V<sub>2</sub>YCaO<sub>6</sub> in No. 4 was studied in r2SCAN+U, where its average Ca Bader charge equals 1.60 e, its average Y Bader charge equals 2.24 e, its average V Bader charge equals 2.07 e and its average O Bader charge equals -1.33 e. Sr4CaAl9 in R-3m was studied in DFT (r2SCAN), where its V/N equals 24.8 Å3/atom. InCu<sub>5</sub>Pd<sub>6</sub> in No. 65 was studied in DFT (r2SCAN), where its density of states at the Fermi level equals 0.21 per eV per atom. Within r2SCAN+U, TlFeMo₂O₈ in P3̄m1, trigonal is found to have a ΔE to next VB (same spin) of 0.00 eV.